Computed values

Calculations on Ga₃W₂Ti₄C₃ (space group No. 15) with DFT-r2SCAN yield a mean atoms-in-molecules (AIM) charge on Ti of 1.50 e, a mean atoms-in-molecules (AIM) charge on W of 0.83 e, a mean atoms-in-molecules (AIM) charge on Ga of -0.69 e and a mean atoms-in-molecules (AIM) charge on C of -1.86 e.
With r2SCAN+U, we obtain for Nd3Ti3O8Se2 (space group P21/m) a mean atoms-in-molecules (AIM) charge on Nd of 2.12 e, a mean atoms-in-molecules (AIM) charge on Ti of 2.23 e, a mean atoms-in-molecules (AIM) charge on O of -1.31 e and a mean atoms-in-molecules (AIM) charge on Se of -1.29 e.
With DFT-r2SCAN, we obtain for RhRuBaGe₂ (space group No. 119) a mean atoms-in-molecules (AIM) charge on Ba of 1.30 e, a mean atoms-in-molecules (AIM) charge on Ru of -0.44 e, a mean atoms-in-molecules (AIM) charge on Rh of -0.61 e and a mean atoms-in-molecules (AIM) charge on Ge of -0.13 e.
Calculations on GaIrFeZr (space group No. 216) with DFT-r2SCAN yield a mean atoms-in-molecules (AIM) charge on Zr of 1.55 e, a mean atoms-in-molecules (AIM) charge on Fe of -0.02 e, a mean atoms-in-molecules (AIM) charge on Ir of -1.71 e and a mean atoms-in-molecules (AIM) charge on Ga of 0.18 e.
Calculations on SnAgYS₃ (space group No. 12) with DFT-r2SCAN yield a mean atoms-in-molecules (AIM) charge on Ag of 0.38 e, a mean atoms-in-molecules (AIM) charge on Y of 2.01 e, a mean atoms-in-molecules (AIM) charge on Sn of 1.14 e and a mean atoms-in-molecules (AIM) charge on S of -1.18 e.
Calculations on AlW₃ (space group No. 63) with DFT-r2SCAN yield a mean atoms-in-molecules (AIM) charge on W of -0.50 e and a mean atoms-in-molecules (AIM) charge on Al of 1.51 e.
With DFT-r2SCAN, we obtain for Mg₂La (space group No. 191) a mean atoms-in-molecules (AIM) charge on La of 0.49 e and a mean atoms-in-molecules (AIM) charge on Mg of -0.25 e.
With DFT-r2SCAN, we obtain for InNb₃ (space group No. 63) a mean atoms-in-molecules (AIM) charge on Nb of 0.25 e and a mean atoms-in-molecules (AIM) charge on In of -0.75 e.
Calculations on BiMg₁₆La₂ (space group No. 160) with DFT-r2SCAN yield a mean atoms-in-molecules (AIM) charge on La of 1.15 e and a mean atoms-in-molecules (AIM) charge on Bi of -1.96 e.
With DFT-r2SCAN, we obtain for PtZr₅ (space group No. 8) a mean atoms-in-molecules (AIM) charge on Zr of 0.43 e and a mean atoms-in-molecules (AIM) charge on Pt of -2.13 e.
Calculations on MoKCsSe₄ (space group No. 11) with r2SCAN+rVV10 yield a mean atoms-in-molecules (AIM) charge on Cs of 0.81 e, a mean atoms-in-molecules (AIM) charge on K of 0.83 e, a mean atoms-in-molecules (AIM) charge on Mo of 1.31 e and a mean atoms-in-molecules (AIM) charge on Se of -0.74 e.
Calculations on Au₇Pd₅Ba (space group No. 44) with DFT-r2SCAN yield a mean atoms-in-molecules (AIM) charge on Ba of 1.38 e, a mean atoms-in-molecules (AIM) charge on Pd of -0.05 e and a mean atoms-in-molecules (AIM) charge on Au of -0.16 e.
With DFT-r2SCAN, we obtain for Ga₃Sr₃Si (space group No. 12) a mean atoms-in-molecules (AIM) charge on Sr of 1.29 e, a mean atoms-in-molecules (AIM) charge on Ga of -0.95 e and a mean atoms-in-molecules (AIM) charge on Si of -1.02 e.
With DFT-r2SCAN, we obtain for CsHgHF6 (space group Cm) a mean atoms-in-molecules (AIM) charge on Cs of 0.96 e, a mean atoms-in-molecules (AIM) charge on Hg of 1.91 e, a mean atoms-in-molecules (AIM) charge on H of 0.74 e and a mean atoms-in-molecules (AIM) charge on F of -0.60 e.
With r2SCAN+rVV10, we obtain for Bi₂Te₂Se (space group No. 11) a mean atoms-in-molecules (AIM) charge on Bi of 0.89 e, a mean atoms-in-molecules (AIM) charge on Te of -0.56 e and a mean atoms-in-molecules (AIM) charge on Se of -0.66 e.
Calculations on Mo₂WSe₂S₄ (space group No. 156) with r2SCAN+rVV10 yield a mean atoms-in-molecules (AIM) charge on W of 1.47 e, a mean atoms-in-molecules (AIM) charge on Mo of 1.18 e, a mean atoms-in-molecules (AIM) charge on Se of -0.50 e and a mean atoms-in-molecules (AIM) charge on S of -0.70 e.